Simulation summary

V_O in TiN(111)/a-HfO2/TiN(111) with 5.2 additional O/nm², in a-HfO2, 9.4 Å from the outermost atomic plane of the electrode at interface 1, coordinated by 4 Hf, 8.6×10¹³ cm⁻² by HSE06 (remark: one site in one model; includes a wider rearrangement of the stack; includes a false magnetism of the electrode; far spins add noise; not checked against measurements) → E_f at the electrode's EF (O2 molecule reference) 4.05 eV, ΔE(O at this site → O interstitial inside the metal electrode), negative if downhill 5.04 eV, energy cost of moving oxygen from this site into an existing nitrogen vacancy in the electrode (negative when favourable) -0.36 eV, energy to move O from this site to the nearer interface (negative if favorable) -1.50 eV
La on Zr's site in a stack of monoclinic ZrO2(010) between TiN(001) electrodes, mixed N/O site (1 N, 6 O), 2.7 Å from the electrode's outermost plane at interface 1, 9.2×10¹³ cm⁻² by LAK (remark: one site in one model; not checked against measurements) → E^f(EF = EF,electrode) with μ_La from dhcp La and μ_Zr from hcp Zr 0.08 eV